Computed values

Task: estimate the DD-r2SCAN result for the aluminum–fluorine complex (Al_Si–F_i) in 4H-silicon carbide (on the hexagonal site of Si, net spin 0 μB at charge 0 and 1 μB at charge -1, in a metastable form at charge 0) (remark: one charge is never the lowest (negative U)).
Answer: mass-weighted displacement ΔQ between the charge states (0/-1) 7.15 amu^½ Å and largest displacement of an atom between the charge states (0/-1) 1.49 Å